DFT results

Task: estimate the optB88-vdW//rev-vdW-DF2 result for iodine loss from adsorbed SiI$_{2}$ (SiI$_{2}$* → SiI* + I*) on the Ni/Si-terminated NiSi(010) slab with bulk axes b < a < c (remark: not checked against measurements).
Answer: reaction energy relative to isolated adsorbed species, without coadsorbate interactions -0.24 eV

Task: estimate the r²SCAN+rVV10//rev-vdW-DF2 result for the WO$_{2}$Cl$_{2}$* + Si* -> WO$_{2}$Cl* + SiCl* step on the Si-terminated tetragonal WSi$_{2}$(112) slab (remark: this method puts whole depositions too far uphill).
Answer: reaction energy relative to isolated adsorbed species, without coadsorbate interactions -0.47 eV

Q: What does optB88-vdW//rev-vdW-DF2 give for the surface reaction NH(ads) → H(ads) + N(ads) on Al-terminated RuAl(100) (remark: not checked against measurements)?
A: The reaction energy relative to isolated adsorbed species, without coadsorbate interactions is 0.21 eV.

Task: estimate the RPBE//rev-vdW-DF2 result for the surface reaction RuO$_{4}$_ads → RuO$_{3}$_ads + O_ads on Ru(0001) with 7.9 × 10¹⁴ cm⁻² of preadsorbed CO (slab cell with a surface area of 1.02 nm²) (remark: this method puts whole depositions too far uphill; a bond is so stretched that an adsorbate may be little more than its pieces; an adsorbed state may be short-lived; it may split as it lands; a ligand has nearly left the adsorbed molecule).
Answer: reaction energy relative to isolated adsorbed species, without coadsorbate interactions -0.86 eV

Q: What does optB88-vdW//r²SCAN+rVV10 give for the reaction Hacac → acac* + H* (by O-H scission; Hacac = acetylacetone (enol)) on clean (110) facet of W (in-plane cell area 1.13 nm²) (remark: not checked against measurements)?
A: The E(adsorbed products) − E(separated reactants) is -3.76 eV.

Q: What does rev-vdW-DF2 on r²SCAN+rVV10 geometries give for the reaction Si-N + NH3 → Si-NH2 + H-N of one molecule with one Si-N bond in H-containing amorphous SiOCN (11 at.% H, simulated as Si$_{40}$O$_{40}$N$_{18}$C$_{10}$H$_{14}$) (at one 1.75 Å bond picked for a low transition state and for a low product, with the attacked Si bonded to 2 O and 2 N, and the leaving N to 3 Si at angles of 125° and 126° to the bond) (remark: the same calculation in r2SCAN+rVV10 missed its lab check on reaction energies; the glass is a bond-switching model)?
A: The overall reaction energy from the free gas molecule and guest-free glass to the product (negative if downhill) is -0.86 eV.

Task: estimate the rev-vdW-DF2 result for the elementary step CH$_{3}$C* → CH$_{2}$C* + H* on β-Mo$_{2}$N(001) (Mo/N termination) (remark: not checked against measurements).
Answer: reaction energy relative to isolated adsorbed species, without coadsorbate interactions -0.20 eV

Q: What does rev-vdW-DF2 give for the reaction SiCl2N(C(CH3)(NCH3))(CH3)* → Me-amd* + SiCl2* on Sc/Si-terminated ScSi(010) (axes c < a < b) (Me-amd: N,N'-dimethylacetamidinate) (remark: not checked against measurements; the program warned about an electronic state)?
A: The reaction energy relative to isolated adsorbed species, without coadsorbate interactions is -1.01 eV.

Q: What does RPBE//rev-vdW-DF2 give for *N2H4 → *NH2NH + *H on CH2CHCH2*-precovered Mo(110), 2.7 CH2CHCH2* nm⁻² (1.12 nm² of surface per periodic cell) (remark: not checked against measurements)?
A: The reaction energy relative to isolated adsorbed species, without coadsorbate interactions is -1.28 eV.

Q: What does optB88-vdW//rev-vdW-DF2 give for cyclo[CH(SiCl$_{2}$)CHCHCHCH]* → cyclo[CH(SiCl)CHCHCHCH]* + Cl* on Co/Si-terminated CoSi(100) (remark: not checked against measurements)?
A: The reaction energy relative to isolated adsorbed species, without coadsorbate interactions is 0.07 eV.

Q: What does RPBE//rev-vdW-DF2 give for CH$_{3}$C(CH)OH(a) → CH$_{3}$C(C)OH(a) + H(a) on the Ir(211) facet (remark: not checked against measurements)?
A: The reaction energy relative to isolated adsorbed species, without coadsorbate interactions is -0.14 eV.

Q: What does optB88-vdW//rev-vdW-DF2 give for the reaction (MeCp)* → cyclo[C(CH2)CHCHCHCH]* + H* on Al/Sc-terminated Al3Sc(111) (remark: not checked against measurements)?
A: The reaction energy relative to isolated adsorbed species, without coadsorbate interactions is 0.08 eV.

Q: What does optB88-vdW//r²SCAN+rVV10 give for the reaction [C6H7N]* + Ru(tmm)(CO)3 → [C6H7N]Ru(tmm)(CO)2* + CO (Ru(tmm)(CO)3 = tricarbonyl(trimethylenemethane)ruthenium) at a full inhibitor layer of aniline (bound by aniline → aniline*; 1.8 per nm²) on bare Pt(111) (1.67 nm² cell) (remark: not checked against measurements)?
A: The E(adsorbed products) − E(separated reactants) is -1.59 eV.

Q: What does HSE06-D3(BJ)//r²SCAN+rVV10 give for the reaction N-H* + HfCp(NMe2)3 → N-Hf(C5H5)(NMe2)2* + HNMe2 (HfCp(NMe2)3 = (cyclopentadienyl)tris(dimethylamido)hafnium) at a full inhibitor layer of butylamine (bound by BuNH2 → C4H11N*; 1.7 per nm²) on amorphous Si3N4 with 4.3 NH2 and 4.3 NH per nm² (1.16 nm² cell) (remark: not checked against measurements; a spectator ligand has slipped on or left its metal; its edge-sharing tetrahedra may be unusually reactive; one patch of a glass that a learned potential made; the slab has a lower form)?
A: The E(adsorbed products) − E(separated reactants) is -0.59 eV.

Task: estimate the r²SCAN+rVV10//rev-vdW-DF2 result for the elementary step SiI$_{2}$CH$_{2}$CHCH$_{2}$* → CH$_{2}$CHCH$_{2}$* + SiI$_{2}$* on Si-terminated IrSi(011) (b < a < c setting) (remark: not checked against measurements).
Answer: reaction energy relative to isolated adsorbed species, without coadsorbate interactions -0.48 eV

Q: What does optB88-vdW//r²SCAN+rVV10 give for the reaction O-H* + HfCp(OMe)3 → O-Hf(C5H5)(OMe)2* + MeOH (HfCp(OMe)3 = (cyclopentadienyl)trimethoxohafnium) on hydroxylated ($\bar{1}$11) surface of monoclinic ZrO$_{2}$, with 4.5 bridging OH groups per nm² (in-plane cell area 1.33 nm²) (remark: not checked against measurements)?
A: The E(adsorbed products) − E(separated reactants) is -2.92 eV, the ΔE$_{r}$ for non-interacting reactants going to non-interacting products is -2.39 eV and the by-product desorption energy is 0.53 eV.

Task: estimate the r²SCAN+rVV10//rev-vdW-DF2 result for adsorbed TaBr$_{2}$ + adsorbed H → adsorbed TaBr + adsorbed HBr on Si-terminated TaSi$_{2}$(10$\bar{1}$2) (remark: this method puts whole depositions too far uphill).
Answer: reaction energy relative to isolated adsorbed species, without coadsorbate interactions 1.58 eV

Q: What does ωB97M-V//r²SCAN+rVV10 give for the reaction Hf(MeCp)2Me2 → Hf(MeCp)2Me* + Me* (Hf(MeCp)2Me2 = dimethylbis(methylcyclopentadienyl)hafnium) on amorphous Ta2O5 with 4.7 OH per nm² (1.27 nm² cell) (remark: not checked against measurements; one patch of a glass that a learned potential made; the slab has a lower form)?
A: The E(adsorbed products) − E(separated reactants) is -1.92 eV.

Q: What does RPBE//rev-vdW-DF2 give for the reaction CC(O)CHC(C)O* → CHC(C)O* + CCO* on Rh(211) (remark: not checked against measurements)?
A: The reaction energy relative to isolated adsorbed species, without coadsorbate interactions is -0.28 eV.

Task: estimate the RPBE//rev-vdW-DF2 result for the reaction Ti(NH3)CpCl3* → Ti(NH3)CpCl2* + Cl* on N/Ti-terminated TiN(100) (remark: this method puts whole depositions too far uphill).
Answer: reaction energy relative to isolated adsorbed species, without coadsorbate interactions 0.48 eV

Q: What does rev-vdW-DF2//r²SCAN+rVV10 give for the reaction SiMe2(C2H4CF3)(NMe2) → C7H15F3NSi* + H* (by C-H scission; SiMe2(C2H4CF3)(NMe2) = (dimethylamino)dimethyl(3,3,3-trifluoropropyl)silane) on clean (111) facet of Cu (in-plane cell area 0.88 nm²) (remark: not checked against measurements)?
A: The E(adsorbed products) − E(separated reactants) is -0.08 eV.

Q: What does rev-vdW-DF2//r²SCAN+rVV10 give for the reaction [C2H3O2]* + Hf(OiPr)4 → OiPr* + [C2H3O2]Hf(OiPr)3 (Hf(OiPr)4 = tetraisopropoxohafnium) at a full inhibitor layer of acetic acid (bound by AcOH + OH* → C2H3O2* + H2O; 3.4 per nm²) on a-SiO$_{2}$ with a surface OH coverage of 4.1 per nm² (in-plane cell area 1.45 nm²) (remark: not checked against measurements; one patch of a glass that a learned potential made; the slab has a lower form)?
A: The E(adsorbed products) − E(separated reactants) is -1.36 eV and the ΔE$_{r}$ for non-interacting reactants going to non-interacting products is -0.22 eV.

Task: estimate the ωB97M-V//r²SCAN+rVV10 result for the reaction N-H* + SiMe3(NMe2) → N-SiMe3* + HNMe2 (SiMe3(NMe2) = (dimethylamino)trimethylsilane) on aminated (001) facet of monoclinic HfO$_{2}$ with bridge sites occupied by NH$_{2}$ at 3.8 groups/nm² and OH at 3.8 groups/nm² (in-plane cell area 1.06 nm²) (remark: not checked against measurements; the slab has a lower form).
Answer: E(adsorbed products) − E(separated reactants) -0.76 eV, ΔE$_{r}$ for non-interacting reactants going to non-interacting products -0.34 eV and by-product desorption energy 0.42 eV

Task: estimate the r²SCAN on r²SCAN+rVV10 geometries result for the reaction Si-CH3 + NH3 → Si-NH2 + CH4 of one molecule with one Si-CH3 bond in organosilicate glass (SiCOH) with two methyl groups to three Si (modelled as Si27C18O45H54) (at one 1.83 Å bond picked for a low transition state, with the attacked Si bonded to 3 O and 1 C, and the leaving C to 3 H and 1 Si at angles of 110°, 110° and 112° to the bond) (remark: the same calculation in r2SCAN+rVV10 missed its lab check on reaction energies; the glass is a bond-switching model).
Answer: E(reacted glass) + E(gas-phase by-product) − E(pristine glass) − E(gas-phase reactant) -0.78 eV

Q: What does rev-vdW-DF2 give for the step in which adsorbed RhCl(PF3)2 and adsorbed AlCl2 react to give adsorbed Rh(PF3)2 and adsorbed AlCl3 on Al/Rh-terminated RhAl(110) (remark: this method puts whole depositions too far uphill)?
A: The reaction energy relative to isolated adsorbed species, without coadsorbate interactions is -0.70 eV.

Q: What does r²SCAN+rVV10 give for the reaction MoOCl4 → MoCl4* + O* on clean (110) facet of Ta (in-plane cell area 1.23 nm²) (remark: not checked against measurements)?
A: The E(adsorbed products) − E(separated reactants) is -9.36 eV.

Q: What does rev-vdW-DF2 give for MoF* → Mo* + F* on hexagonal MoSi$_{2}$(10$\bar{1}$1) (Si-terminated) (remark: this method puts whole depositions too far uphill)?
A: The reaction energy relative to isolated adsorbed species, without coadsorbate interactions is 0.63 eV.

Task: estimate the rev-vdW-DF2//r²SCAN+rVV10 result for the reaction O-[C5H13O2Si]* + Hf(NMe2)4 → O-Hf(NMe2)3* + [C5H13O2Si]NMe2* (Hf(NMe2)4 = tetrakis(dimethylamido)hafnium) at a full inhibitor layer of trimethoxy(propyl)silane (bound by Si(nPr)(OMe)3 + H* → SiC5H13O2* + CH4O; 2.0 per nm²), less one molecule per cell, on a-TiO$_{2}$ with a surface OH coverage of 4.1 per nm² (in-plane cell area 1.46 nm²) (remark: not checked against measurements; one patch of a glass that a learned potential made; other bonds change too).
Answer: E(adsorbed products) − E(separated reactants) -0.50 eV

Q: What does r²SCAN+rVV10 give for the reaction O-[C3H9Si]* + Hf(NMe2)4 → O-Hf(NMe2)3* + [C3H9Si]NMe2 (Hf(NMe2)4 = tetrakis(dimethylamido)hafnium) at a full inhibitor layer of (dimethylamino)trimethylsilane (bound by SiMe3(NMe2) + H* → SiC3H9* + C2H7N; 2.7 per nm²) on amorphous MoO$_{3}$ slab with a surface OH density of 4.1 per nm², modeling the native oxide on molybdenum (in-plane cell area 1.46 nm²) (remark: not checked against measurements; its electronic state is in doubt; one patch of a glass that a learned potential made)?
A: The ΔE$_{r}$ for non-interacting reactants going to non-interacting products is -1.09 eV.

Q: What does ωB97M-V//r²SCAN+rVV10 give for the reaction Si-H* + HfCl4 → Si-Cl* + HfHCl3 on dimerized Si(100)-(2×1) surface saturated with one H atom per dimer atom (in-plane cell area 1.18 nm²) (remark: not checked against measurements)?
A: The E(adsorbed products) − E(separated reactants) is 0.34 eV, the ΔE$_{r}$ for non-interacting reactants going to non-interacting products is 1.08 eV and the by-product desorption energy is 0.74 eV.

Task: estimate the HSE06-D3(BJ)//r²SCAN+rVV10 result for the etch step (*Ge)SiCl3 → *GeCl + SiCl2(g) (SiCl2 leaving; once the site has reacted with 2 Cl2) on Si$_{0.5}$Ge$_{0.5}$(100)-(2×1):Cl (one Cl per dimer atom) (at the Si that starts bonded to Cl at 2.07, Cl at 2.07, Cl at 2.08, Cl at 2.69 and Ge at 2.55 Å, whose 2.07 Å bond breaks, whose 2.55 Å bond breaks, 1.22 nm² cell) (remark: not checked against measurements; includes the strain of a crowded layer; may include the relief of strain in an etched pit; one random arrangement of the alloy; other bonds change too).
Answer: reaction energy (to the adsorbed products, before desorption) 0.94 eV

Q: What does optB88-vdW//rev-vdW-DF2 give for HCO(ads) → CO(ads) + H(ads) on Al-terminated Al$_{3}$Ti(110) (remark: not checked against measurements)?
A: The reaction energy relative to isolated adsorbed species, without coadsorbate interactions is 0.03 eV.